DFT results

Q: What does r2SCAN+rVV10 give for a free-standing (011) slab of polar orthorhombic (Pca21) HfO₂ with 8 cation layers (polar axis ∥ c, surface O-to-F exchange (2 F per O) at a coverage of 1 exchanged O per 37 Å² on each face) (remark: not checked against measurements; it may have no barrier to the lower form; only metastable)?
A: The mean bond length of F bound to 1 cation (at the polarization's negative face) is 1.90 Å, the mean Bader charge of F bound to 1 cation (at the polarization's negative face) is -0.69 e, the ⟨M–F⟩ bond length of 2-coordinated F at the negative polar (P⁻) termination is 2.16 angstrom, the mean Bader charge qB of fluorine with 2 cation neighbours at the negatively polarised face is -0.77 e, the ⟨M–O⟩ bond length of 3-coordinated O at the negative polar (P⁻) termination is 2.10 angstrom and the mean Bader charge qB of oxygen with 3 cation neighbours at the negatively polarised face is -1.30 e.